Simulation summary

With GGA-PBEsol, we obtain for Bi₂SSe₂ (#58) a formation energy of -0.32 eV/atom.